Computed values

Calculations on Hf2SnC MAX phase with r2SCAN yield an average volume per atom of 17.3 Å³ per atom.